Formula & Case & Theory & Remark & Result \\
\hline
transfer of an H atom from adsorbed Mo((CH3)3CN)2(N(CH3)2)2 to the Mo(110) surface, giving Mo((CH3)3CN)2(CH3NCH2)(N(CH3)2)* + H*, with 24.0 B atoms per nm² already adsorbed & lateral cell area: 1.75 nm² & rev-vdW-DF2 & the search may have missed a lower arrangement of the layer & magnitude of the transition state's imaginary frequency (rigid slab) 776 cm-1; net Bader charge on the adsorbate in the transition state -0.90 e; zero-point correction to the forward barrier -0.18 eV \\
formation of Mo(CO)2* and N* from MoN(CO)2* on the Mo/N-terminated β-Mo2N(001) slab & - & rev-vdW-DF2 & - & magnitude of the transition state's imaginary frequency (rigid slab) 178 cm-1; net Bader charge on the adsorbate in the transition state -1.77 e \\